TiO2 (space group Pnma), ε_biax = +4.5% in the (010) plane, all other strains zero | MACE-MPA-0 (machine-learned potential) (remark: doubtful) | energy relative to the unstrained cell 52.19 meV/atom | mean in-plane stress, positive in tension 10.05 GPa